According to DFT (r2SCAN), diffusion of the pair of substitutional S and a vacancy on Si sites along the (101) twin boundary in C54 TiSi2 (with a the shortest axis and c the longest) (remark: not checked against measurements) has a segregation energy from the same defect in bulk TiSi2 (negative if bound) of -1.29 eV.